First-principles data

Within r2SCAN+rVV10, NO adsorbed on bare Pt(111) (coverage 0.94 per nm², intact) (remark: the program warned about an electronic state) is found to have a shortest adsorbate–surface N–Pt distance of 2.05 Å and a maximum adsorption-induced N–O bond length change of 0.050 Å.